Computed values

crystal	symmetry	case	method	remark	result
LiMg₂InSe₄	Pmn2₁, #31	point defect Sn_In	r²SCAN+rVV10 with HSE06 band edges	-	(1+/0) defect level above the top of the valence band 2.06 eV; (1+/0) defect level below the bottom of the conduction band 1.05 eV; (0/1−) defect level above the top of the valence band 2.45 eV; (0/1−) defect level below the bottom of the conduction band 0.66 eV
MgHg₃Te₄	P4̄3m, #215	point defect F_Te, Δμ at the growth limit of lowest defect ΔH_f	r²SCAN+rVV10 with HSE06 band edges	-	defect formation energy E^f for a mid-gap Fermi level 1.91 eV
LaFeSi₂	Cmcm, #63	(1 5 0) surface plane, top layer Fe, then Si	r²SCAN	-	azimuthally averaged tensile surface stress 0.2 N/m
beta-trisilicon tetranitride	-	point defect B_Si	r²SCAN with HSE06 band edges	-	unpaired-spin count for q = 0 1; unpaired-spin count for q = -1 0.00
AgVP₂S₆	P2/c, #13	point defect v_P⁰, P-rich conditions	r²SCAN+rVV10	ends as S on P's site beside a vacancy of S	ΔE_f 1.60 eV
Lu₆Ge₄O₁₇	P2/c, #13	point defect Zr_Lu, 4g (0.33, 0.41, 0.69), in the defect's most favourable growth limit	r²SCAN with HSE06 band edges	-	defect formation energy E^f for a mid-gap Fermi level -0.11 eV
SrCa₄O₅	C2/m, #12	point defect Sr_Ca, most favourable growth environment for this defect, position 4i, (x, y, z) = (0.4, 0, 0.6)	r²SCAN with HSE06 band edges	-	defect formation energy at the valence band maximum (q = 0) 0.18 eV
spinel nickel orthogermanate	-	(3 1 1) surface plane, top layer a half layer of Ni, then 4 O, from the bulk band edges	HSE06	-	VBM depth below vacuum 7.32 eV
Ca2Ni4ZnP3	P-4m2	(001) surface, ending in Ni over ZnP	r²SCAN	-	work function Φ 4.22 eV
DyCr₄Al₈	I4/mmm, #139	(1 1 0) surface plane, top layer 2 Cr, then 2 Al and, on the other side, top layer 2 Al, then 2 Al and DyCr₂	r²SCAN	-	mean specific surface energy 1.77 J/m²; average tensile surface stress (τ_11 + τ_22)/2 1.3 N/m
AgCuGa2Se4	I-4	Si on Ga's site, site 2b at 0 0 0.5, in the growth that favours it most	r²SCAN with HSE06 band edges	-	defect formation energy at the valence band maximum (q = +1) -0.23 eV; defect formation energy at the valence band maximum (q = 0) 1.06 eV; defect formation energy at the valence band maximum (q = -1) 3.12 eV
niobium monoarsenide (NbAs)	I4₁md, #109	Ru at infinite dilution	r²SCAN	it replaces Nb; with a chemical potential of -1.35 eV for the replaced atom	solution enthalpy referenced to the pure solute element 0.83 eV